Computed values

Crystal & Space group & Case & Method & Near-Fermi-level density of states (DOS, window half-width ≈ 0.4 eV) [states/eV per atom] & Strain energy [meV/atom] & ⟨σ∥⟩ (tension positive) [GPa] \\
\hline
CoGe2 & Cmce & +1.5% biaxial strain in the (001) plane, other dimensions held & r2SCAN & 0.421 & 6.589 & 4.744 \\